First-principles data

crystal	functional	shortest bond from adsorbate Pt to surface Pt [Å]	minimum bond length from adsorbed-species carbon to surface platinum [Å]	d(Pt–C) in the adsorbate [Å]	d(C–H) in the adsorbate [Å]
adsorbed Pt(CH2) on Pt(111)	rev-vdW-DF2	2.56	2.02	1.97	1.10